Ge4TeSe7 (P3m1) by r2SCAN meta-GGA (remark: doubtful) => density of states within about 0.4 eV of the Fermi level 0.293 states/eV per atom
SnGeSi4 (P3m1), at 4 GPa by DFT-LDA => volume 21.2 Å³ per atom
palladium zinc fluoride (PdZnF6) (R-3, No. 148) by PET-OMAD-S (machine-learned potential) (remark: without LO-TO splitting) => highest zone-center phonon frequency 568 cm⁻¹
barium strontium lanthanum oxide (Ba2SrLaO4) (C2/m, No. 12) by r2SCAN meta-GGA => volume 18.9 Å³ per atom